Simulation summary

We ran LDA on CoNi2Al3 in P4/mmm, tetragonal and found that its density of electronic states g(E) within roughly 0.2 eV on either side of the Fermi level is 0.494 states/eV per atom.
We ran WC on the V2WTi (110) surface in Fm-3m, cubic (6.5 Å film) and found that its density of electronic states g(E) within roughly 0.2 eV on either side of the Fermi level is 1.575 states/eV per atom.
When a slab model of the (11-20) surface of PtCu (about 10 Å thick ({110} on the underlying cubic axes), with Co for the outermost Cu) is calculated with RPBE, the density of electronic states g(E) within roughly 0.2 eV on either side of the Fermi level is 0.761 states/eV per atom, the DOS spin polarization near E_F is -43.46 % and the maximum local spin moment is 2.098 Bohr magnetons.
When the (11-20) surface of WC-type NbN in P-6m2 (4.4 Å film) is calculated with PW91, the density of electronic states g(E) within roughly 0.2 eV on either side of the Fermi level is 0.906 states/eV per atom.
When NaPtInPb in F-43m, cubic is calculated with PBEsol, the density of electronic states g(E) within roughly 0.2 eV on either side of the Fermi level is 0.340 states/eV per atom and the avg. Fermi velocity v_F is 8.687 10⁵ m/s.
When the (110) surface of TiWRu2 in P4/mmm (12.5 Å film) is calculated with LDA, the density of electronic states g(E) within roughly 0.2 eV on either side of the Fermi level is 0.846 states/eV per atom.
We ran PBEsol on the CrB-type calcium monosilicide (100) surface (6.7 Å film) and found that its density of electronic states g(E) within roughly 0.2 eV on either side of the Fermi level is 0.771 states/eV per atom.
We ran LDA on the CoNi2Si6 (100) surface in I4/mmm, tetragonal (3.8 Å film) and found that its density of electronic states g(E) within roughly 0.2 eV on either side of the Fermi level is 0.437 states/eV per atom.
We ran LDA on a 2D form of HfTiS2Se2 in Pm, monoclinic (2 layers) (remark: doubtful) and found that its density of electronic states g(E) within roughly 0.2 eV on either side of the Fermi level is 0.109 states/eV per atom.
When the zirconium monosulfide (10-10) surface in P6_3/mmc, hexagonal (11.6 Å film) is calculated with r2SCAN, the density of electronic states g(E) within roughly 0.2 eV on either side of the Fermi level is 0.474 states/eV per atom.
We ran PBE on rock-salt InN in Fm-3m and found that its density of electronic states g(E) within roughly 0.2 eV on either side of the Fermi level is 0.014 states/eV per atom.
We ran PBE on CrNiTe2 in P-3m1, trigonal and found that its density of electronic states g(E) within roughly 0.2 eV on either side of the Fermi level is 0.697 states/eV per atom, its avg. Fermi velocity v_F is 3.739 10⁵ m/s, its DOS spin polarization near E_F is 32.53 % and its maximum local spin moment is 2.945 Bohr magnetons.